First-principles data

AuGa3 in P63/mmc / PBE+D3(BJ) (remark: doubtful) / density of electronic states g(E) within roughly 0.2 eV on either side of the Fermi level: 0.336 states/eV per atom
ScAlO$_{3}$ perovskite in Pnma, no. 62, biaxially strained by +2.4% in the (001) plane / BLYP / computed E$_{g}$^dir: 4.667 eV